We ran r2SCAN shifted to the HSE06 gap on Ag3P2O8 (space group P1, #1) and found that its long-wavelength index of refraction is 2.71, its high-frequency dielectric constant ε∞ is 7.33, its real part of the complex refractive index at 589 nm is 2.60, its long-wavelength refractive-index anisotropy is 0.508, its double refraction for 589 nm light is 0.576 and its direct optical absorption onset E_onset at 1 μm⁻¹ is 1.58 eV.
We ran r²SCAN on Sc4GeSeS2 (space group P2/m) and found that its V/N is 19 Å³/atom.
When Tl3Sm2TmSe6 (space group C2/m) is calculated with r2SCAN+rVV10 (remark: 4f levels left out), the energy above the ground-state hull is 3 meV per atom, the volumetric mass density is 7.44 g/cm3 and the formation enthalpy with spin-orbit coupling is -1.562 eV per atom.
We ran r²SCAN on In3LaS6 (space group P21/m, #11) and found that its 3p-projected electron count per S site in the occupied bands is 4.7 and its barycentre of the filled part of the S 3p band referenced to the valence band edge Ev is -2.20 eV.
We ran r²SCAN on Ga2Pt9Ni (space group P4/mmm, #123) and found that its Ga NQCC (absolute value) is 0.877 MHz and its highest Ga NQR frequency is 0.469 MHz.
We ran r²SCAN on Al2K2Sb2O7 (space group P-3m1, #164) and found that its CBM effective mass is 0.72 m₀.
When Cu2ScSr (space group P4/mmm, #123) is calculated with r²SCAN, the CIELAB lightness L* is 73, the colour parameter a* is -2, the b* is 8 and the C* is 8.
When ordered Sr0.5Ca0.5MgIn2 (space group R-3m, #166) is calculated with r²SCAN, the electric field gradient Vzz at Sr is -0.29 ×10²¹ V/m², the asymmetry parameter η of the Sr EFG tensor is 0.00, the Sr NQCC (absolute value) is 2.12 MHz, the highest Sr NQR frequency is 0.353 MHz, the electric field gradient Vzz at Ca is -0.74 ×10²¹ V/m² and the asymmetry parameter η of the Ca EFG tensor is 0.00.
We ran r²SCAN on CaMg3Rh2 (space group P6/mmm) and found that its imaginary dielectric function ε2 (interband only) at 0.5 eV is 28, its imaginary dielectric function ε2 (interband only) at 0.75 eV is 45, its imaginary dielectric function ε2 (interband only) at 1 eV is 34, its imaginary dielectric function ε2 (interband only) at 1.25 eV is 16, its imaginary dielectric function ε2 (interband only) at 1.5 eV is 17 and its imaginary dielectric function ε2 (interband only) at 2 eV is 12.
When KSb5S8 (space group Pc) is calculated with r2SCAN+rVV10 shifted to the HSE06 gap, the n (λ = 589 nm, E at 19° to c) is 3.11, the nb(589 nm) is 3.58 and the principal refractive index at 589 nm (60° from a) is 3.75.
We ran r²SCAN on LaRu2PN (space group Cmcm) and found that its ρλ along the worst axis is 20.2 ×10⁻¹⁶ Ω m².
When Al3Nb12Ti (space group Pmmm, #47) is calculated with r²SCAN, the elastic constant C44 is 42.6 GPa, the elastic constant C55 is 43.8 GPa and the elastic constant C66 is 40.2 GPa.
We ran HSE on Rb2POF5 (space group I4mm, #107) and found that its calculated minimum direct band gap is 6.70 eV and its calculated energy gap including spin-orbit interaction is 6.69 eV.
When C16H22STi (space group P-1) is calculated with r2SCAN+rVV10, the barycentre of the filled part of the S 3p band referenced to the valence band edge Ev is -1.97 eV.
We ran r²SCAN on Ga2Co4Nb3 (space group P-3m1, #164) and found that its 4d-projected electron count per Nb site in the occupied bands is 4.4, its occupied Nb 4d band centre relative to EF is -2.82 eV, its 3d-projected electron count per Co site in the occupied bands is 7.8, its occupied Co 3d band centre relative to EF is -2.39 eV, its 4s-projected electron count per Ga site in the occupied bands is 1.1 and its occupied Ga 4s band centre relative to EF is -7.76 eV.
We ran r²SCAN on AlGa4Ag (space group C2/c, #15) and found that its average net Bader charge per Ag atom is -0.30 e, its average net Bader charge per Ga atom is -0.14 e and its average net Bader charge per Al atom is 0.86 e.
We ran r²SCAN on Ga3Au2Zr2 (space group Cmcm, #63) and found that its 4d-projected local density of states at the Fermi level per eV per zirconium atom is 0.75, its 5d-projected local density of states at the Fermi level per eV per gold atom is 0.10, its 4s-projected local density of states at the Fermi level per eV per gallium atom is 0.031 and its 4p-projected local density of states at the Fermi level per eV per gallium atom is 0.22.
We ran r²SCAN on Sn2La2Sr (space group P4/mbm, #127) and found that its La NQCC (absolute value) is 37.6 MHz, its highest La NQR frequency is 7.96 MHz, its electric field gradient Vzz at Sn is 17.6 ×10²¹ V/m² and its asymmetry parameter η of the Sn EFG tensor is 0.03.
We ran r²SCAN on AgSnS2O8 (space group R-3, #148) and found that its antiferromagnetic-to-paramagnetic transition temperature is 5.7 K, its magnetic transition temperature from mean-field theory (MFT) is 7.7 K, its Weiss temperature is -7.4 K, its spin wave (SW) bandwidth WSW is 4.0 meV, its speed of the fastest magnons is 4.3 km s⁻¹ and its minimum spin-wave velocity is 1.3 km s⁻¹.
We ran HSE on Cs2Ag2HfTe4 (space group C222) and found that its calculated minimum direct band gap is 2.56 eV, its calculated energy gap including spin-orbit interaction is 2.08 eV and its calculated lowest direct energy gap with spin–orbit effects is 2.53 eV.
When CuRhSe2 (space group P21/m) is calculated with r²SCAN, the energy separation between the two highest valence bands is 0.07 eV.
When C6H4O2NBr (space group P-1, #2) is calculated with r2SCAN+rVV10, the 2p-projected electron count per N site in the occupied bands is 2.0, the barycentre of the filled part of the N 2p band referenced to the valence band edge Ev is -7.66 eV, the 4p-projected electron count per Br site in the occupied bands is 5.0 and the barycentre of the filled part of the Br 4p band referenced to the valence band edge Ev is -1.81 eV.
When AlFrP2S7 (space group C2, #5) is calculated with r2SCAN+rVV10, the ΔHf is -0.8 eV per atom.
We ran r²SCAN on Hf6FeAl2 (space group P-62m) and found that its ΔHf is -0.3 eV per atom.
We ran r2SCAN+U+rVV10 on Ta2NiF12 (space group P-1, #2) and found that its CBM effective mass is 24.00 m₀.
We ran r2SCAN+rVV10 shifted to the HSE06 gap on K2NdHoTe4 (space group P2/m) and found that its refractive index along c* at a wavelength of 589 nm is 2.61, its nb(589 nm) is 2.96 and its RI at 589 nm (along a) is 2.96.
When Pd5Te6 (space group C2/m, #12) is calculated with r²SCAN, the V/N is 24 Å³/atom.
We ran r²SCAN on Nb6MoRu (space group I4/mmm) and found that its ΔHf is -0.2 eV per atom.
When Cs2GeS4 (space group C2/m, #12) is calculated with r2SCAN+rVV10, the barycentre of the filled part of the S 3p band referenced to the valence band edge Ev is -2.09 eV.
We ran r2SCAN+U on Ti4Ge(PO4)6 (space group R3) and found that its 3p-projected electron count per P site in the occupied bands is 1.0, its barycentre of the filled part of the P 3p band referenced to the valence band edge Ev is -5.17 eV, its 2p-projected electron count per O site in the occupied bands is 5.0 and its barycentre of the filled part of the O 2p band referenced to the valence band edge Ev is -2.92 eV.
We ran r²SCAN on V3W3Sn2 (space group R32) and found that its ΔHf is 0.0 eV per atom.
We ran r2SCAN+rVV10 on Sr3SeS2 (space group P-3m1, #164) and found that its compression modulus is 52 GPa.